DFT results

- D022 VPt3 (I4/mmm), +0.75% [110] uniaxial strain: SOGGA11 DOS within ~0.2 eV of E_F 0.997 states/eV per atom, average Fermi velocity 2.849 10⁵ m/s, largest local spin magnetic moment μ_spin 0.000 μB, strain energy per atom 0.756 meV/atom, tension-positive uniaxial stress 2.425 GPa [expt.: unstrained VPt3 (phase not stated): ordered moment = 1 μB (for V, 1.7 K, atomically ordered)]
- La2Ru4ZnSi3 (P-4m2): MS1 DOS within ~0.2 eV of E_F 0.428 states/eV per atom
- Zr3Pt (Pm-3n), lattice parameters set to Ti3Pt values: PBEsol DOS within ~0.2 eV of E_F 0.913 states/eV per atom
- WSiC2 (Pmc21): vdW-DF3-opt2 DOS within ~0.2 eV of E_F 0.314 states/eV per atom
- YAlSn (P-6m2): PBEsol DOS within ~0.2 eV of E_F 0.195 states/eV per atom, average Fermi velocity 4.511 10⁵ m/s, Hill-averaged shear modulus G_H 38.16 GPa, VRH Young's modulus 97.03 GPa, c11 130.5 GPa, c12 72.96 GPa
- MgFePt2 (P4/mmm), (001)-plane biaxial strain: +1%: rVV10 DOS within ~0.2 eV of E_F 0.541 states/eV per atom, average Fermi velocity 4.732 10⁵ m/s, spin polarisation in the vicinity of the Fermi level -53.68 %, largest local spin magnetic moment μ_spin 3.097 μB, strain energy per atom 1.836 meV/atom, mean in-plane stress σ_∥ (positive = tensile) 1.989 GPa
- Ag2Zn3 (P-3m1): PBEsol DOS within ~0.2 eV of E_F 0.346 states/eV per atom
- Mn2InP2 (Cmmm): PBEsol (remark: not the ground state) DOS within ~0.2 eV of E_F 0.731 states/eV per atom, spin polarisation in the vicinity of the Fermi level -16.94 %, largest local spin magnetic moment μ_spin 1.367 μB
- ordered Ta0.5Nb1.5CSb (P3m1): HSE12+SOC DOS within ~0.2 eV of E_F 0.324 states/eV per atom
- BaCo2Si2 (I4/mmm): WC DOS within ~0.2 eV of E_F 0.391 states/eV per atom
- ZrRhPtPd (Pmmm): LDA DOS within ~0.2 eV of E_F 0.737 states/eV per atom, average Fermi velocity 3.461 10⁵ m/s
- Sc3AlO (Pm-3m): HSE06 DOS within ~0.2 eV of E_F 0.546 states/eV per atom
- TiNbSe4 (P2/m), (001)-plane biaxial strain: -1%: GFN1-xTB (tight binding) (remark: doubtful: it relaxed to a cell whose proportions differ from the given one's by over 8%) DOS within ~0.2 eV of E_F 1.323 states/eV per atom, strain energy per atom 0.501 meV/atom, mean in-plane stress σ_∥ (positive = tensile) -0.706 GPa
- TaNiCu4 (F-43m): PBEsol DOS within ~0.2 eV of E_F 0.635 states/eV per atom, Hill-averaged shear modulus G_H 85.18 GPa, VRH Young's modulus 224.0 GPa, c11 313.8 GPa, c12 145.7 GPa, c44 85.93 GPa
- HfCuAg3Zn (R3m): LDA DOS within ~0.2 eV of E_F 0.281 states/eV per atom
- CoPtB2 (Amm2), on the lattice of CoNiB2: rMS-RPBEl DOS within ~0.2 eV of E_F 0.337 states/eV per atom, average Fermi velocity 5.181 10⁵ m/s
- Mg3Hf4Zr2 (P-1), at 1 GPa: r2SCAN DOS within ~0.2 eV of E_F 0.498 states/eV per atom
- YPt4CuGa2 (P4/mmm), on the lattice of YRh4CuGa2: MS0 DOS within ~0.2 eV of E_F 0.534 states/eV per atom
- LiLuZn (P-62m): HISS DOS within ~0.2 eV of E_F 0.535 states/eV per atom
- TiZn6Rh (Fm-3m): PBEsol+SOC (remark: doubtful) DOS within ~0.2 eV of E_F 0.698 states/eV per atom
- Sr2Ag (Pnnm), at 1 GPa: r2SCAN DOS within ~0.2 eV of E_F 0.687 states/eV per atom
- La2PtGe3 (Imm2): TM DOS within ~0.2 eV of E_F 0.481 states/eV per atom
- Al2Ir (Pmmm): HSE06 DOS within ~0.2 eV of E_F 0.240 states/eV per atom
- NbVN (P31m): vdW-DF-cx DOS within ~0.2 eV of E_F 0.460 states/eV per atom